{"compound": "Ba2SrV2O8", "space_group": "R-3m", "method": "DFT-PBEsol", "E_mix (ref. Ba3V2O8 and Sr3V2O8, both R-3m) [meV atom⁻¹]": 16.01, "harmonic average of the effective mass of holes over crystal directions [mₑ]": 2.429}
{"compound": "BaSr2V2O8", "space_group": "R3m", "method": "MS0", "remark": "doubtful: it includes the strain energy of another functional's geometry", "E_mix (ref. Ba3V2O8 and Sr3V2O8, both R-3m) [meV atom⁻¹]": 15.95}